Formula, Space group, System, Functional, Remark, Result
Mg3CdTe4, P-43m, "palladium replacing magnesium (Pd_Mg), an ordered alloy, in the growth that favours it most, with chemical potentials relative to the elements of -0.45 eV for Pd and -1.76 eV for Mg", r2SCAN+rVV10 with HSE06 band edges, not checked against measurements, formation energy at the VBM for charge state +2 1.34 eV; formation energy at the VBM for charge state +1 1.23 eV; formation energy at the VBM for charge state 0 1.83 eV; formation energy at the VBM for charge state -1 3.26 eV; formation energy at the VBM for charge state -2 5.65 eV; defect formation energy with EF halfway between the VBM and CBM 1.83 eV
"bare cubic TaN(100), distorted", -, "surface Ta atom (bonded to 5 N, and to Cl of the adsorbate; 0.7 Å below the adsorbate-free surface's top heavy atom; one of 2 alike) beside intact adsorbed WCl5, coverage 0.65 per nm²", r2SCAN+rVV10, "the thin slab distorts; the surface is metastable, as it has a lower form", distance from Ta to its nearest bonded N neighbour 2.14 Å; largest bond length d(Ta–N) 2.28 Å; Ta–Cl bond length to the adsorbate 2.46 Å
[Pb(H2PO4)2(H2O)3] dissolved in water, -, "roughly square pyramidal, singlet, ligand bound by 2 phosphoryl O, protonated at phosphoryl O ×4; ligand, in any protonation state: phosphate", ωB97M-V/SMD//B3LYP-D4 with 12 explicit outer waters, -, combined IAO charge of all outer-sphere H2O molecules 0.12 e
Mo_Co at the Si-terminated CoSi2(111)/Ta-terminated WC-type TaN(0001) coincidence interface, -, "one solute atom per 0.86 nm², matched at 7:12 surface cells, rotated by 10.9°, TaN strained by -2.2% and -2.2%", RPBE, "not checked against measurements; an idealized interface, with no sites tried inside the TaN", "segregation energy from its most stable form, off the lattice sites beside an empty Co site, in bulk CoSi2 (negative if bound) (most stable site) -1.52 eV"
SiH3CH3* → CH3* + SiH3* step on Si-terminated NbSi2(10-12) already holding 7.8 CH3O* per nm², -, 1.53 nm² cell, r2SCAN+rVV10//rev-vdW-DF2, "the same calculation in rev-vdW-DF2 missed its lab check on clean surfaces' barriers; the surface itself rearranges; an adsorbed state may be short-lived; the layer rearranges into a higher form than its reference, and a lower one may exist; only an estimate, as no saddle converged", energy barrier for the surface reaction from the adsorbed initial state 2.36 eV
non-crystalline Ga-Zn oxide of metal composition Ga:Zn = 1:5, -, "Zn atom (bonded to 4 O; 3.88 Å from the defect) at interstitial H (charge +1; as a hydroxyl; nearest metals Ga at 2.5 Å, Zn at 2.6 Å, Zn at 2.9 Å, Zn at 2.9 Å and Zn at 3.0 Å)", r2SCAN, "not checked against measurements; a learned potential made the glass; without the cell's charged background, about 0.2 eV higher per unit of positive charge; with the core hole its sign may differ", initial-state Zn 1s binding energy relative to the average for zinc in the defect-free film 0.14 eV; initial-state Zn 1s core-level binding energy shift relative to the same atom in the defect-free structure 0.01 eV
"Ba/Nb co-substituted HfO2 (monoclinic, P21/c) with cation fractions of 6.25% and 12.5%, respectively", -, "stress-free, one quasi-random Hf26Nb4Ba2O64 cell", HSE06, -, "⟨ε^S⟩, static relative permittivity 21.2; lowest principal static dielectric constant at constant strain 16.3; median principal value of the static relative permittivity tensor, constant strain 21.6; greatest principal value of the static relative permittivity tensor at zero strain change 25.6"
bixbyite indium sesquioxide, -, "pair made of tin replacing indium and the oxygen self-interstitial (Sn_In–O_i), in its lowest form at each charge", HSE06, not checked against measurements, "formation enthalpy change ΔHf of the defect (q = -1, EF = E_VBM) at -1.5% hydrostatic volumetric strain 93 meV; formation enthalpy change ΔHf of the defect (q = -1, EF = E_VBM) at +1.5% hydrostatic volumetric strain -91 meV; ΔEf at -2% biaxial strain in the (001) plane, lowest-energy defect orientation, q = -1, EF = E_VBM 115 meV; ΔEf at +2% biaxial strain in the (001) plane, lowest-energy defect orientation, q = -1, EF = E_VBM -142 meV; formation energy at -1% strain under [110] uniaxial stress relative to the unstrained crystal, charge state -1, energetically most favourable orientation, Fermi level at the valence band maximum -26 meV; formation energy at +1% strain under [110] uniaxial stress relative to the unstrained crystal, charge state -1, energetically most favourable orientation, Fermi level at the valence band maximum -63 meV"
"layered hexagonal ZnO doped with 25 cat% Be, held flat", -, "clamped to the wurtzite phase's (0001) plane at -3% biaxial strain, one quasi-random Zn36Be12O48 cell", r2SCAN+rVV10, the same calculation in HSE06 missed its lab check, calculated electronic band gap (counting any defect levels) 1.86 eV
polar orthorhombic hafnium dioxide, Pca21, "pair made of magnesium replacing hafnium and tantalum replacing hafnium (Mg_Hf–Ta_Hf), charge -2, spin 1/2, about C1 symmetry, nucleus: O with 3 Hf at 2.11 to 2.20 Å and 1 Ta at 2.24 Å, 2.24 Å from the atom with the most spin", r2SCAN on HSE06 geometries, the electron may be partly the host's own; in a test radical the isotropic part was over 25% off the all-electron value, Fermi contact hyperfine coupling a_iso of ¹⁷O -4.28 MHz; electron–nuclear dipolar coupling constant T for ¹⁷O (A∥ = A_iso + 2T) -3.95 MHz
non-crystalline In-Ga oxide of metal composition In:Ga = 1:2, -, "O atom (bonded to 1 In and 2 Ga; 3.40 Å from the defect) at an O vacancy (charge +2; the missing O was bonded to 1 In and 2 Ga; nearest metals Ga at 2.0 Å, Ga at 2.1 Å, In at 2.2 Å, Ga at 3.3 Å and Ga at 3.5 Å)", LAK on r2SCAN geometries, such values missed their lab check; a learned potential made the glass, ¹⁷O quadrupolar coupling constant C_Q 5.32 MHz
Al replacing Hf near the interface of an amorphous HfO2 layer on amorphous Al2O3, -, "5.5 Å into the amorphous HfO2 from interface 2, at a site bonded to 6 O", HISS, one site in one model; shallow levels aren't counted, energetically favored charge state with the Fermi level at the top of the valence band of amorphous HfO2 1 e; q at EF = E_CBM of amorphous HfO2 -1 e